Simulation summary

We ran DFT-r2SCAN on InGa$_{4}$As$_{2}$Sb$_{3}$(100) in I$\bar{4}$m2 (8.5 Å slab) and found that its electron affinity is 4.1 eV. We ran DFT-HSE06 on iridium replacing platinum (Ir$_{\mathrm{Pt}}$) (next to 3 Hf, 1 In and 8 Pt) in HfPt$_{4}$In in P2$_{1}$/m (substituted fraction x = 1/16) and found that its density of states within about 0.4 eV of the Fermi level is 0.324 states/eV per atom. We ran DFT (LDA) on ZnO(100) in Pnma (14.2 Å slab) and found that its ionization energy is 6.1 eV. In experiments on ZnO (P63mc), the ionisation energy is 8 eV (approximate). When nickel replacing platinum (Ni$_{\mathrm{Pt}}$) (next to 6 Te) in Pt$_{2}$Te$_{3}$ in R$\bar{3}$m (substituted fraction x = 1/16) is calculated with N12 (remark: doubtful: it includes the strain energy of another functional's geometry), the substitution energy is 0.6 eV.